Computed values

CuAl2-type Zr2Ni, (1 0 1) surface plane, thickness t = 4.1 Å / PET-OMat-S (machine-learned potential) / surface energy 1.64 J/m²
hafnium orthosilicate (HfSiO4) [Cmmm, #65], (0 1 0) surface plane, thickness t = 16.4 Å / DFT (PBEsol) (remark: doubtful: it includes the strain energy of another functional's geometry) / surface energy 1.41 J/m²
HfZrN2 [Pmma, #51], tungsten atom occupying a hafnium lattice site (WHf), 25% W-doped / r2SCAN meta-GGA / density of states within about 0.4 eV of the Fermi level 0.325 states/eV per atom
Ga3NAs2 [Imm2, #44], (1 0 0) surface plane, thickness t = 3.7 Å / r2SCAN+D4 (remark: doubtful: it includes the strain energy of another functional's geometry) / surface energy 0.63 J/m²